Simulation summary

According to r2SCAN+rVV10, the (011̄5) face of S₂TeY₄ (R3̄m, no. 166) has a γ_surf of 0.87 J m⁻².

According to r2SCAN meta-GGA, the (3 1 2) face of Mn₅Sn₇ (I4mm, no. 107) has a γ_surf of 0.76 J m⁻².

According to r2SCAN meta-GGA, the (213̄1) face of AlLu₃O₆ (R3̄, no. 148) has a γ_surf of 1.45 J m⁻².

At the r2SCAN meta-GGA level, the (1 5 0) face of BaCuSn₂ (Cmcm, no. 63) shows a γ_surf of 0.62 J m⁻².

At the r2SCAN meta-GGA level, the (110) surface of Mg2Pt (I4/mcm) shows a γ_surf of 1.12 J m⁻².

According to r2SCAN meta-GGA, the (101) surface of CaRuO3 (Pnma) has a γ_surf of 1.45 J m⁻².

According to r2SCAN meta-GGA, the (1 1 4) face of CdMgP₄Sn₂ (I4̄, no. 82) has a γ_surf of 0.84 J m⁻².

According to r2SCAN meta-GGA, the (1 1 2) face of Al₈W₃ (C2/m, no. 12) has a γ_surf of 1.88 J m⁻².

According to r2SCAN meta-GGA, the (0001) face of Tm₂Zn₁₇ (R3̄m, no. 166) has a γ_surf of 1.16 J m⁻².

According to r2SCAN+rVV10, the (111) surface of beta-Ti3Au (Pm-3n) has a γ_surf of 2.44 J m⁻².

At the r2SCAN meta-GGA level, the (1 1 2) face of AgCa₃Sn₃ (Imm2, no. 44) shows a γ_surf of 0.60 J m⁻².

According to r2SCAN meta-GGA, the (110) surface of Sc7Al3 (Cmmm) has a γ_surf of 1.36 J m⁻².

According to r2SCAN+rVV10, the (2 0 1̄) face of Ga₂InTe₃ (C2/m, no. 12) has a γ_surf of 0.12 J m⁻².

According to r2SCAN meta-GGA, the (1 0 0) face of O₈SnTi₃ (Cmmm, no. 65) has a γ_surf of 0.70 J m⁻².

At the r2SCAN+rVV10 level, the (1 0 0) face of hafnium silicate (I4₁/amd, no. 141) shows a γ_surf of 1.37 J m⁻².

According to r2SCAN meta-GGA, the (0 2 1) face of alpha-PbO2-type germanium dioxide (Pbcn, no. 60) has a γ_surf of 1.29 J m⁻².